First-principles data

| crystal | system | method | remark | result |
|---|---|---|---|---|
| a-In–Ga–Zn–O with cation ratio In:Ga:Zn = 1:2:1 | In atom (neighbours O at 2.10, 2.12, 2.16, 2.19, 2.20 and 2.23 Å; nearest metal Ga at 2.92 Å; 4.33 Å from the defect) at an O vacancy (charge +1; the missing O was bonded to 1 In and 2 Ga; nearest metals In at 1.7 Å, Ga at 2.0 Å, Ga at 2.0 Å, Ga at 3.6 Å and Ga at 3.8 Å) | r2SCAN | not checked against measurements; a learned potential made the glass; this method's Ga and In couplings were 30 to 70% too small in two measured radicals; the isotropic part lacks core polarization; this form is never the stable one in HSE06 | ¹¹⁵In isotropic hyperfine coupling constant 58.3 MHz; ¹¹⁵In hyperfine interaction along the principal axis of weakest coupling 57.9 MHz; ¹¹⁵In hyperfine coupling tensor principal component (intermediate in magnitude) 58.3 MHz; strongest principal hyperfine coupling to the indium-115 nucleus 58.8 MHz |
| bare a-InGaZnO4 | surface Zn atom (bonded to 3 O, and to Cl of the adsorbate; 1.5 Å below the adsorbate-free surface's top heavy atom) beside reacted Cl2 (split into Cl (on Zn) and Cl (on O and Zn)), coverage 0.86 per nm² | r²SCAN ΔSCF on r²SCAN+rVV10 geometries | its lab check passed, but had no case like this; one small patch, and a learned potential made the glass; its calibration, in a metal, may not carry over; other products may be lower | Zn 2p3/2 binding energy (referenced to the vacuum level of the adsorbate-free surface, calibrated to one measured line) 1027.49 eV |
| bare Ir(111) | N atom (bonded to 2 C and Ti) of intact adsorbed Ti(NMe2)4, coverage 0.98 per nm² | r²SCAN ΔSCF on r²SCAN+rVV10 geometries | not checked against measurements; the hole is probably overscreened in this small cell; a charge-transfer final state, so the main line may lie higher | N 1s core-electron binding energy shift (ΔCEBE) referenced to N attached to 2 C and one Ti in gaseous Ti(N(CH3)2)4 after addition of the work function of the surface without adsorbates 0.44 eV; final-state (screening) part of the N 1s shift (relative to N bonded to 2 C and Ti in gaseous Ti(NMe2)4, after adding the adsorbate-free surface's work function) -1.77 eV |
| reaction Al(CH3)* + H* → Al* + CH4* on Al-terminated θ-CuAl2(001) | - | harmonic transition-state theory on rev-vdW-DF2 | this method missed its lab check on barriers; a lower minimum lies just before the saddle | log10 of the forward rate constant in site⁻¹ s⁻¹ at 200 °C and unit coverages -3.0; log10 of the forward rate constant in site⁻¹ s⁻¹ at 300 °C and unit coverages -0.4; log10 of the forward rate constant in site⁻¹ s⁻¹ at 400 °C and unit coverages 1.5 |